Simulation summary

hexagonal diamond Sn, (0001) slab, 15.1 Å film, hydrogen-capped | PBEsol | E_vac − EF 4.41 eV
GeSi2N4 (I-42d), In substituting for Si (In_Si), 12.5% In | vdW-DF-cx | total spin magnetic moment of the cell 1 μB | highest spin magnetic moment among all atomic sites 0.149 μB
W7Ta (P-4m2) | PBEsol | mean atomic volume 16.1 Å3/atom
GaAl3As2SbP (Pm), neutral Al-site vacancy (V_Al) (next to 3 As and 1 Sb), 32-atom cell | PBE0 | computed energy separation between the highest filled and lowest empty states 0.000 eV | highest spin magnetic moment among all atomic sites 0.111 μB